We ran r2SCAN-D4//ωB97X-D3(BJ) on the gas-phase dissociation SeCl(OSiMe3) → SeCl + OSiMe3 (remark: not checked against measurements) and found that its bond dissociation energy at 0 K is 2.70 eV.
When the band of the bend of CH bonded to two C and Ru (the 5th highest in wavenumber of 6 such; 2 modes per cell) at the reacting site after the step RuCp2 → Ru(C5H5)* + C5H5* on bare Ta(110) (1.2 nm² cell) is calculated with r2SCAN+rVV10 (remark: such values missed their lab check in r2SCAN+rVV10; the product may have lower forms), the harmonic wavenumber of the band's lowest mode is 876 cm-1 and the harmonic wavenumber of the band's highest mode is 886 cm-1.
We ran r2SCAN on HSE06 geometries on Zn on Ga's site next to interstitial Li in beta-Ga2O3 in C2/m (charge +2, spin 1, on the Ga site with 4 O at a mean 1.84 Å, about Cs symmetry, nucleus: Ga with 6 O at 1.92 to 2.06 Å, 2.02 Å from the atom with the most spin, mean of 2 alike) and found that its quadrupole coupling eQVzz/h of ⁶⁹Ga is 11.8 MHz and its net spin on the atom (in its Voronoi cell) is -0.006 electrons.
We ran transition-state theory on rev-vdW-DF2//r2SCAN+rVV10 on the reaction O-H* + O-Cu(hfac)* → (O)2Cu* + Hhfac (later ligand exchange; following O-H* + Cu(hfac)2 → O-Cu(hfac)* + Hhfac; the grafted Cu is bonded to one O and one OH of the surface) on a-SiO2 with 4.1 OH/nm² (1.45 nm² slab cell) (remark: r2SCAN+rVV10 missed its lab check on barriers; a higher saddle may lie on the way; a lower path may exist; may be largely strain; one patch of a glass that a learned potential made; the products lie above the transition state) and found that its log10 of the rate constant of crossing the barrier in s⁻¹ (100 °C) is -5.7, its log10 of the rate constant of crossing the barrier in s⁻¹ (200 °C) is -1.8, its log10 of the rate constant of crossing the barrier in s⁻¹ (300 °C) is 0.7 and its log10 of the rate constant of crossing the barrier in s⁻¹ (400 °C) is 2.5.
When a surface Hf atom (bonded to 5 O, and to 2 O of the adsorbate; 0.8 Å below the adsorbate-free surface's top heavy atom) beside reacted Si(OEt)4 (split into C6H15O3Si (on Hf and O) and C2H5O (on Hf)) on bare, unpassivated (001) surface of the monoclinic polymorph of HfO2 (surface concentration Γ = 0.95 nm⁻²) is calculated with r2SCAN ΔSCF on r2SCAN+rVV10 geometries (remark: its lab check passed, but had no case like this; the surface is metastable, as it has a lower form; other products may be lower; less sure for a transition metal in a compound), the core-level Hf 4f7/2 binding-energy shift (relative to the substrate's own line) is 0.20 eV, the initial-state part of the Hf 4f7/2 shift (relative to the substrate's own line) is 0.10 eV and the final-state (screening) part of the Hf 4f7/2 shift (relative to the substrate's own line) is 0.10 eV.
When Sn on Hf's site in Hf in P63/mmc is calculated with optB86b-vdW on r2SCAN geometries (remark: not checked against measurements), the solution energy (against bulk Sn) is -0.80 eV.
We ran optB88-vdW on rev-vdW-DF2 geometries on an ordered monolayer of the phosphonic acid C11H25O4P (R-PO(OH)2 → RPO3H* + ½ H2, R = 11-hydroxyundecyl) on Rh(111) (clean surface) (coverage 4.02 molecules nm⁻², 1 per surface cell) (remark: not checked against measurements; noisy by about 0.05 eV) and found that its work function of the uncoated surface is 5.47 eV.
We ran rev-vdW-DF2//r2SCAN+rVV10 on the reaction O-H* + Sn(iPr)(NMe2)3 → O-Sn(iPr)(NMe2)2* + HNMe2 (first ligand exchange) on hydroxylated (0001) surface of wurtzite-type ZnO, bearing 5.6 bridging OH groups per square nanometre (1.08 nm² slab cell) (remark: r2SCAN+rVV10 missed its lab check on barriers; the path ends above the lowest product, and the step's own rise may be far lower; the polar slab has an unscreened field) and found that its overall barrier (largest rise from any state to a later one, desorption included) is 0.59 eV.
We ran HSE06//r2SCAN+rVV10 on the reaction HBr(g) → HBr(surface, split or whole) on HBr-treated Al2O3(1-102) (alpha phase, bare before treatment, 1.6 molecules adsorbed per nm²) (lateral cell area of 1.22 nm²) (remark: not checked against measurements) and found that its mean reaction energy (from zero up to this coverage) is -1.77 eV and its mean reaction energy (from 0.8 per nm² up to this coverage) is -1.78 eV.
We ran r2SCAN+rVV10//rev-vdW-DF2 on chlorine loss from adsorbed SiHCl3 (SiHCl3* → SiHCl2* + Cl*) on the Si-terminated C54-TiSi2(111) slab carrying 3.7 preadsorbed N(CH3)2/nm² (simulation cell of 1.36 nm² in the surface plane) (remark: the same calculation in rev-vdW-DF2 missed its lab check on clean surfaces' barriers; the layer rearranges into a higher form than its reference, and a lower one may exist; the barrier may be too high, as the path starts above the reactants' lowest state; the surface itself rearranges; only an estimate, as no saddle converged) and found that its reverse activation barrier from the separately adsorbed products is 1.40 eV.
We ran r2SCAN ΔSCF on r2SCAN+rVV10 geometries on a C atom (bonded to H, 2 C and Ru; one of 6 alike) of intact adsorbed Ru(EtCp)2 on β-Si3N4 (0001) surface without adsorbates (surface concentration Γ = 0.67 nm⁻²) (remark: not checked against measurements; the surface is metastable, as it has a lower form; partly dissociated, with a bond stretched by over 18%) and found that its core-level C 1s binding-energy shift (relative to C bonded to H, 2 C and Ru in gaseous Ru(EtCp)2, a mean over 6 such atoms) is 0.38 eV, its initial-state part of the C 1s shift (relative to C bonded to H, 2 C and Ru in gaseous Ru(EtCp)2, a mean over 6 such atoms) is 1.75 eV and its final-state (screening) part of the C 1s shift (relative to C bonded to H, 2 C and Ru in gaseous Ru(EtCp)2, a mean over 6 such atoms) is -1.37 eV.
When Hf diffusion via vacancies in zirconium(IV) carbide in Fm-3m (substitutional on the Zr site, paired with V_Zr) is calculated with PBEsol on r2SCAN geometries (remark: the same calculation in r2SCAN missed its lab check; a lower resting form isn't counted; a lower path may be missing), the activation energy of diffusion at a fixed vacancy concentration is 4.96 eV.
When a Ga vacancy with added H near the interface of amorphous HfO2 on amorphous InGaZnO4 (at a depth of 1.0 Å in amorphous InGaZnO4 from interface 1) is calculated with HISS (remark: one site in one model; the defect moves or rebonds away from this site; not checked against measurements), the binding energy (positive if bound) relative to a free H atom (charge -2 before and after) is 5.26 eV and the binding energy (positive if bound) relative to a free H atom (Fermi level at the CBM of amorphous InGaZnO4) is 4.07 eV.
We ran r2SCAN+rVV10 on a single Mg adatom on Si(100)-(2×1), with one Cl on each dimer atom (remark: this method missed its lab check on metal adatoms; the adatom is metastable, as it's lower once it enters or rearranges the surface; may depend on the cell and k-mesh) and found that its adsorption energy from the free atom (negative if bound) is -1.255 eV.
When Cl elimination from adsorbed Nb(CH3)3Cl2 to adsorbed Nb(CH3)3Cl on Si-terminated NbSi2(10-12) already carrying 7.8 Cl/nm² (simulation cell of 1.53 nm² in the surface plane) is calculated with harmonic transition-state theory on r2SCAN+rVV10//rev-vdW-DF2 (remark: the same calculation in rev-vdW-DF2 missed its lab check on clean surfaces' barriers; the surface itself rearranges; an adsorbed state may be short-lived; the layer has a lower arrangement that the search missed; the layer rearranges into a higher form than its reference, and a lower one may exist; may be too fast, as any rise to the separated fragments isn't counted), the log10 of the forward rate constant in s⁻¹ (200 °C) is -30.9, the log10 of the forward rate constant in s⁻¹ (300 °C) is -24.0 and the log10 of the forward rate constant in s⁻¹ (400 °C) is -19.1.
We ran PBEsol on the band of the wag of NH2 bonded to Al (mixed with the bend of NH bonded to Al and Mo; the lower in wavenumber of 2 such; one mode per cell) at the reacting site after the step N-H* + MoO2Cl2 → N-MoO2Cl* + HCl on AlN(10-10), with one NH2 on each top Al and one H on each top N (0.9 nm² cell) (remark: not checked against measurements; the product may have lower forms; less sure, as it couples to atoms that were held; rough, from few k-points) and found that its infrared intensity (per cell, summed over both in-plane directions) is 67 km/mol.